* TaC (Fm-3m), Cd migration by the vacancy mechanism, on C's site, paired with a vacancy of C: RPBE on r²SCAN geometries (remark: not checked against measurements) solute-vacancy binding energy (positive if they attract) 0.11 eV
* RhAl (No. 221), lanthanum diffusion by exchange with a vacancy, on the Rh sublattice, in a pair with one Rh vacancy: DFT-r2SCAN (remark: not checked against measurements; may not be converged with the cell's size; the host rearranges differently round the pair and the lone vacancy) solute-vacancy binding energy (positive if they attract) 0.65 eV
* OsAl (No. 221), hafnium diffusion by exchange with a vacancy, Hf substituting for Os together with an Os vacancy as the initial state, whose lowest-energy solute-vacancy complex places Hf on an Al site: DFT-r2SCAN (remark: not checked against measurements; the host rearranges differently round the pair and the lone vacancy) solute-vacancy binding energy (positive if they attract) 0.61 eV
* Ni3Si (No. 221), osmium diffusion by exchange with a vacancy, on the Ni sublattice, in a pair with one Ni vacancy: PBEsol on r²SCAN geometries (remark: not checked against measurements) solute-vacancy binding energy (positive if they attract) 0.19 eV
* NbAl3 (I4/mmm), K migration by the vacancy mechanism, on Al's site, paired with a vacancy of Al: optB86b-vdW on r²SCAN geometries (remark: not checked against measurements) solute-vacancy binding energy (positive if they attract) 0.33 eV
* ZrB2 (P6/mmm), Pt migration by the vacancy mechanism, on Zr's site, paired with a vacancy of Zr: optB86b-vdW on r²SCAN geometries (remark: not checked against measurements; may not be converged with the cell's size) solute-vacancy binding energy (positive if they attract) 0.50 eV
* WC (No. 187), zinc diffusion by exchange with a vacancy, on the C sublattice, in a pair with one C vacancy: RPBE on r²SCAN geometries (remark: not checked against measurements) solute-vacancy binding energy (positive if they attract) 0.43 eV
* TaN (No. 189), rhenium diffusion by exchange with a vacancy, on the Ta sublattice, in a pair with one Ta vacancy: optB86b-vdW on r²SCAN geometries (remark: not checked against measurements; may not be converged with the cell's size) solute-vacancy binding energy (positive if they attract) 0.66 eV